Formula, Symmetry, Method, Remark, Energy of mixing from Ba2NiWO6 and Sr2NiWO6 in the Fm-3m structure [meV/atom]
BaSrNiWO6, F-43m, PBEsol, doubtful: the cell and its end members may not have kept one structure, 5.512